{"compound": "a-HfO2 with a surface OH coverage of 6.7 per nm²", "system": "HfCl4 adsorbed on a full inhibitor layer of 1-hexyne (bound by BuCCH + OH* → C6H9* + H2O; 5.0 per nm²), in-plane cell area 1.19 nm²", "method": "ωB97M-V//r²SCAN+rVV10", "remark": "not checked against measurements; one patch of a glass that a learned potential made", "molecular E_ads, negative for exothermic adsorption [eV]": -0.51}
{"compound": "bare tungsten(110)", "system": "reaction Ru(tmm)(CO)3 → Ru(tmm)(CO)2* + CO* (Ru(tmm)(CO)3 = tricarbonyl(trimethylenemethane)ruthenium) at a full inhibitor layer of butanethiol (bound by BuSH → C4H9S* + ½ H2; 6.1 per nm²), in-plane cell area 1.48 nm²", "method": "optB88-vdW//r²SCAN+rVV10", "remark": "not checked against measurements; the inhibitors move aside, over an unknown barrier; the top may be a constrained point on the way into the layer", "apparent barrier (transition state vs. separated reactants) [eV]": 6.00, "shift of the transition-state energy by the inhibitor, inhibited less uninhibited surface, each at its best site [eV]": 10.56}
{"compound": "TiN(100) (clean surface)", "system": "reaction [C6H6N]* + Mo(CO)6 → [C6H6N]Mo(CO)5* + CO at a full inhibitor layer of aniline (bound by aniline → C6H6N* + ½ H2; 4.5 per nm²), less one molecule per cell,, surface cell area 1.78 nm², p = 10 Pa", "method": "transition-state theory on optB88-vdW//r²SCAN+rVV10", "remark": "not checked against measurements; its electronic state is in doubt; with estimated vibrations", "Arrhenius activation energy E_a with the adsorbed state as initial state, T = 250 °C [eV]": 1.49, "log10 of the rate constant from the adsorbed state in s⁻¹ at 250 °C": -4.5}
{"compound": "dehydrated amorphous SiO2 with 1.4 free OH groups per nm² and strained, exposed Si atoms", "system": "methoxo(methyl)bis(methylcyclopentadienyl)hafnium adsorbed, in-plane cell area 1.45 nm²", "method": "transition-state theory on rev-vdW-DF2//r²SCAN+rVV10", "remark": "not checked against measurements; one patch of a glass that a learned potential made; the slab has a lower form", "activation energy for molecular desorption from the Arrhenius equation at 250 °C [eV]": 1.65, "log10 of the rate constant for non-dissociative desorption in s⁻¹ at 150 °C": 2.2, "log10 of the rate constant for non-dissociative desorption in s⁻¹ at 250 °C": 6.0, "log10 of the rate constant for non-dissociative desorption in s⁻¹ at 350 °C": 8.5, "log10 of the rate constant for non-dissociative desorption in s⁻¹ at 450 °C": 10.3}
{"compound": "bare Cu(111)", "system": "reaction Si2Cl6 → Si2Cl5* + Cl* at a full inhibitor layer of aniline (bound by aniline → C6H6N* + ½ H2; 5.4 per nm²), 1.48 nm² cell, gas at 10 Pa", "method": "transition-state theory on optB88-vdW//r²SCAN+rVV10", "remark": "not checked against measurements; a surface atom is drawn up, over an unknown barrier; from a constrained structure, not a true saddle; its electronic state is in doubt; the final products' energy is unknown; with estimated vibrations", "log10 of the net rate per site in s⁻¹ at 250 °C, ignoring competing reactions": -32.5, "log10 of the net rate per site in s⁻¹ at 400 °C, ignoring competing reactions": -25.3, "log10 of the net rate per site in s⁻¹ at 550 °C, ignoring competing reactions": -20.6}
{"compound": "bare ruthenium(0001)", "system": "bis(ethylcyclopentadienyl)ruthenium adsorbed on a full inhibitor layer of benzenethiol (bound by PhSH → C6H5S* + ½ H2; 1.9 per nm²), less one molecule per cell,, in-plane cell area 1.57 nm²", "method": "transition-state theory on optB88-vdW//r²SCAN+rVV10", "remark": "not checked against measurements; the inhibitors move aside, over an unknown barrier; with estimated vibrations", "activation energy for molecular desorption from the Arrhenius equation at 250 °C [eV]": 2.10, "log10 of the rate constant for non-dissociative desorption in s⁻¹ at 150 °C": -6.5, "log10 of the rate constant for non-dissociative desorption in s⁻¹ at 250 °C": -1.7, "log10 of the rate constant for non-dissociative desorption in s⁻¹ at 350 °C": 1.5}